Formula  Space group  Functional  Result
Zr5IrIn4  P4/mmm  PET-OMat-S (machine-learned potential)  shear modulus (VRH average) 39.77 GPa; polycrystalline Young's modulus (Hill) 105.5 GPa; c$_{11}$ 147.3 GPa; c$_{12}$ 66.81 GPa; c$_{13}$ 90.05 GPa; c$_{33}$ 121.0 GPa
Rh$_4$CoEuP$_2$  Immm  PET-OMat-S (machine-learned potential)  shear modulus (VRH average) 72.28 GPa; polycrystalline Young's modulus (Hill) 189.0 GPa; VRH Poisson's ratio 0.308; polycrystalline longitudinal elastic wave velocity v$_l$ 5.267 km s⁻¹; S-wave velocity of the polycrystalline material 2.776 km s⁻¹; Θ$_D$ (elastic) 373.5 K
Ti3MoCo4  R-3m  PET-OMat-S (machine-learned potential)  shear modulus (VRH average) 58.57 GPa; polycrystalline Young's modulus (Hill) 157.0 GPa; c$_{11}$ 251.1 GPa; c$_{12}$ 127.4 GPa; c$_{13}$ 110.3 GPa; c$_{33}$ 275.2 GPa
Pd$_3$IrGe$_4$  Pm  SevenNet-l3i5 (machine-learned potential)  shear modulus (VRH average) 26.23 GPa; polycrystalline Young's modulus (Hill) 73.35 GPa; VRH Poisson's ratio 0.398; polycrystalline longitudinal elastic wave velocity v$_l$ 3.923 km s⁻¹; S-wave velocity of the polycrystalline material 1.613 km s⁻¹; Θ$_D$ (elastic) 213.4 K
ordered Cs$_{0.75}$Na$_{0.25}$NbO$_3$  Im$\bar{3}$m  PBEsol  shear modulus (VRH average) 113.5 GPa; polycrystalline Young's modulus (Hill) 282.2 GPa; c$_{11}$ 362.6 GPa; c$_{12}$ 93.52 GPa; c$_{44}$ 101.3 GPa
WAu2  P6/mmm  MACE-MPA-0 (machine-learned potential)  shear modulus (VRH average) 64.64 GPa; polycrystalline Young's modulus (Hill) 176.3 GPa; c$_{11}$ 294.1 GPa; c$_{12}$ 165.8 GPa; c$_{13}$ 140.4 GPa; c$_{33}$ 484.5 GPa
Cu$_2$Ni$_3$Ru  P3m1  PET-OMat-S (machine-learned potential)  shear modulus (VRH average) 83.36 GPa; polycrystalline Young's modulus (Hill) 218.4 GPa; c$_{11}$ 337.6 GPa; c$_{12}$ 140.9 GPa; c$_{13}$ 111.0 GPa; c$_{33}$ 324.6 GPa
NiCaSi$_2$  R$\bar{3}$m  PET-OMat-S (machine-learned potential)  shear modulus (VRH average) 38.41 GPa; polycrystalline Young's modulus (Hill) 99.36 GPa; energy per atom referenced to the Cmcm structure 29.46 meV/atom; VRH Poisson's ratio 0.293; polycrystalline longitudinal elastic wave velocity v$_l$ 5.994 km s⁻¹; S-wave velocity of the polycrystalline material 3.241 km s⁻¹
ordered In$_{0.5}$Ga$_{0.5}$Bi  P$\bar{4}$m2  SevenNet-l3i5 (machine-learned potential)  shear modulus (VRH average) 9.78 GPa; polycrystalline Young's modulus (Hill) 27.02 GPa; c$_{11}$ 55.55 GPa; c$_{12}$ 26.81 GPa; c$_{13}$ 32.40 GPa; c$_{33}$ 47.42 GPa
ordered MoS$_{1.75}$Te$_{0.25}$  P3m1  r²SCAN+D3(BJ)  shear modulus (VRH average) 39.98 GPa; polycrystalline Young's modulus (Hill) 97.30 GPa; c$_{11}$ 218.8 GPa; c$_{12}$ 53.65 GPa; c$_{13}$ 11.18 GPa; c$_{33}$ 53.97 GPa
ordered TiCo$_2$Ga$_{0.5}$Al$_{0.5}$  I$\bar{4}$m2  PET-OMat-S (machine-learned potential)  shear modulus (VRH average) 75.49 GPa; polycrystalline Young's modulus (Hill) 196.7 GPa; ω$_{max}$(Γ) of the simulation cell 348.1 1/cm; relative energy taking the P4/mmm atomic ordering with 100% unlike-species pairs as zero 91.22 meV/atom; VRH Poisson's ratio 0.303; polycrystalline longitudinal elastic wave velocity v$_l$ 6.123 km s⁻¹
ordered Cd$_{0.25}$Hg$_{0.5}$Zn$_{0.25}$S  P1  Stillinger-Weber (force field)  shear modulus (VRH average) 27.22 GPa; polycrystalline Young's modulus (Hill) 71.99 GPa; ω$_{max}$(Γ) of the simulation cell 427.8 1/cm; energy relative to the ordered I$\bar{4}$2m structure 2.716 meV/atom; VRH Poisson's ratio 0.322; polycrystalline longitudinal elastic wave velocity v$_l$ 4.090 km s⁻¹